Simulation summary

Compound & Symmetry & Theory & Formation energy per atom [eV per atom] & measured \\
\hline
tetragonal ScNaRb$_{2}$Sb$_{2}$ & P$\bar{4}$m2 & DFT-r2SCAN & -0.76 & - \\
monoclinic LuLiGeO$_{4}$ & P2/c & DFT-r2SCAN & -2.60 & - \\
hexagonal Be$_{3}$Li$_{2}$KP$_{3}$ & P6$_{3}$/mmc & r2SCAN+rVV10 & -0.61 & - \\
orthorhombic Cu$_{2}$O(SO$_{4}$) (copper(II) oxysulfate) & Fddd & DFT-r2SCAN & -1.07 & Cu2O(SO4) (C2/m): formation enthalpy -223.8 kcal/mol (single crystal, 298 K) \\
orthorhombic PtLaH$_{5}$ & Pmc2$_{1}$ & DFT-r2SCAN & -0.53 & - \\
montroydite (mercury monoxide) & - & r2SCAN+rVV10 & -0.45 & formation enthalpy -90.79 kJ/mol (298 K) \\
tetragonal PbTl$_{2}$GeSe$_{4}$ & I$\bar{4}$2m & DFT-r2SCAN & -0.48 & - \\
monoclinic NbMnO$_{4}$ & Pc & r2SCAN+U & -2.57 & - \\
tetragonal PdAgKF$_{6}$ & I$\bar{4}$ & r2SCAN+rVV10 & -1.88 & - \\
trigonal MoCs$_{2}$F$_{6}$ & P$\bar{3}$m1 & r2SCAN+U & -3.01 & - \\
tetragonal Ir$_{2}$CaGe$_{2}$ & I4/mmm & DFT-PBE & -0.65 & - \\
hexagonal Ni$_{2}$La & P6/mmm & DFT-PBE & -0.32 & Ni2La (phase not stated): formation enthalpy -59.9 kJ/mol \\
Ba2Fe2O5 & Ama2 & r2SCAN+U & -2.34 & - \\
CaRhIn & Pnma & DFT-r2SCAN & -0.61 & - \\
V2As & Pmmn & DFT-r2SCAN & -0.57 & - \\
Cs2NiSb2 & Cmcm & DFT-r2SCAN & -0.47 & - \\
orthorhombic PtHf$_{3}$ & Cmcm & DFT-PBE & -0.54 & - \\
T-lanthanum copper oxide & I4/mmm & DFT-r2SCAN & -2.85 & - \\
monoclinic FeCl$_{3}$·2H$_{2}$O & C2/m & r2SCAN+rVV10 & -1.11 & - \\
tetragonal VBe$_{12}$ (vanadium dodecaberyllide) & I4/mmm & r2SCAN+rVV10 & -0.11 & - \\
CsBi2BS5 & P21/m & r2SCAN+rVV10 & -0.64 & - \\
hexagonal NaNO$_{3}$ (nitrate of soda) & P6$_{3}$/m & DFT-r2SCAN & -0.95 & NaNO3 (R-3c): formation enthalpy -467.85 kJ/mol (298 K) \\
DyNi4B & #191 & DFT-PBE & -0.50 & - \\
CrSi2N4 & P63/mmc & DFT-r2SCAN & -0.96 & - \\
monoclinic FeCuLiF$_{6}$ & P2 & r2SCAN+U & -2.48 & - \\
monazite-type anhydrous calcium sulfate & P2$_{1}$/c & DFT-r2SCAN & -2.36 & CaSO4 (Cmcm): formation enthalpy -1432.7 kJ/mol (298 K) \\
cubic GaNiCrV & F$\bar{4}$3m & DFT-r2SCAN & -0.14 & - \\
LiCr(CO3)2 & R-3 & DFT-r2SCAN & -1.88 & - \\
rhombohedral Ga$_{2}$CaP$_{2}$ & R$\bar{3}$m & DFT-HSE06 & -0.77 & - \\
monoclinic Al$_{2}$BiRbO$_{6}$ & C2/m & r2SCAN+rVV10 & -2.24 & - \\
RbCdSb & P4/nmm & r2SCAN+rVV10 & -0.51 & - \\
orthorhombic Pt$_{5}$NiCo & Amm2 & DFT-r2SCAN & -0.10 & - \\